Simulation summary

Calculations on TaIr (Cmmm, #65) with hybrid DFT (HSE06) yield a lowest ω$_{opt}$(Γ) (< 0 if imaginary) of 46.90 cm-1. With DFT (PBEsol), we obtain for ZrNi5 (Cmmm) (+0.8% uniaxial strain along [010]) a lowest ω$_{opt}$(Γ) (< 0 if imaginary) of 138.8 cm-1.